First-principles data

r2SCAN with semicore states run on a-In–Ga–Zn–O with cation ratio In:Ga:Zn = 10:1:1, In atom (bonded to 5 O at 2.12 to 2.19 Å), non-defective cell, melt-quench realization 3 (remark: such values missed their lab check, which had only other elements; a learned potential made the glass) finished: ¹¹⁵In nuclear quadrupole coupling constant (C_Q) = 186 MHz